1. Mg2PdPt3Si4 [P-4m2]: r²SCAN product of resistivity and electron mean free path along the least favourable axis 14.2 ×10⁻¹⁶ Ω m²